Computed values

[MACE-MPA-0 (machine-learned potential)] Pb4CdTe3S2 (space group Imm2): max. Γ phonon freq. (computed cell) = 204.0 1/cm
[SCAN+rVV10] cesium sodium magnesium oxide (CsNaMgO2) (space group C2/c) (remark: doubtful): harmonic mean of the directional hole effective masses = 3.585 m₀
[hybrid DFT (HSE06)] Sn2Sb2Se5 (space group P-3m1), Ge on the Sb site (Ge_Sb), 1 out of 8: calculated maximum bandgap in the neighbourhood of the Fermi energy = 0.355 eV, calculated gap between the highest occupied and lowest unoccupied levels = 0.000 eV
[hybrid DFT (HSE06)] TaVO5 (space group P4/n), (100) surface, 6.8 Å film: calculated VBM–CBM gap = 3.91 eV
[SevenNet-0 (machine-learned potential)] ZrMoS2Te2 (space group P3m1), neutral vacancy on the Zr sublattice (V_Zr), 24-atom cell, μi = μi(pure element) (remark: doubtful: it includes the strain energy of another functional's geometry): energy of formation = 3.39 eV
[hybrid DFT (HSE06)] SnGe4SSe4 (space group Cm): calculated maximum bandgap in the neighbourhood of the Fermi energy = 0.354 eV, calculated gap between the highest occupied and lowest unoccupied levels = 0.354 eV
[DFT (r2SCAN)] rock-salt CeO, neutral interstitial H (H_i), 32 atoms per supercell: N(E) within ~0.4 eV of EF = 1.837 states/eV per atom
[r²SCAN+D3(BJ)] cadmium iodide (CdI2) (space group P-3m1), ultrathin sheet, 2L: harmonic mean of the directional hole effective masses = 0.647 m₀